ZrSnPt2S8 (zirconium tin platinum sulfide) in C2/m by PBEsol → harmonic average of the effective mass of holes over crystal directions 0.876 m_0
AlIn4SbAs4 in Cm by r2SCAN → harmonic average of the effective mass of holes over crystal directions 0.074 m_0
cubic CaCsBr3 by PBE → harmonic average of the effective mass of holes over crystal directions 1.444 m_0
In4Se3S in P-6m2 by r2SCAN+D3(BJ) → harmonic average of the effective mass of holes over crystal directions 0.258 m_0, energy relative to the ordered P3m1 structure 0.016 meV atom⁻¹